Simulation summary

Ge$_{3}$Ni$_{4}$Pt$_{4}$Si$_{5}$ (space group Pm, #6), Ga substituting for Pt (Ga$_\text{Pt}$) (site 2 of 4), doped with 25% gallium / PBE / density of states within about 0.4 eV of the Fermi energy: 0.344 states/eV per atom
HfS$_{6}$TaZr (space group Cm, #8), ultrathin sheet, 2-layer / optB88-vdW / work function Φ: 5.51 eV